According to hybrid DFT (HSE06), HfTa₄NbC₆ (P3m1, trigonal) has a theoretical electronic band gap of 0.0 eV. According to r²SCAN+rVV10, RuNi₂Cu (P6̄m2, hexagonal) (+1% biaxial strain in the (11-20) plane) has a theoretical electronic band gap of 0.0 eV. According to DFT (r2SCAN), Ba₂SrMn₂O₈ (R3̄m, rhombohedral) has a theoretical electronic band gap of 1.7 eV. At the DFT (PBEsol) level, BaCaMg₂In₂ (P3̄m1, trigonal) shows a theoretical electronic band gap of 0.0 eV.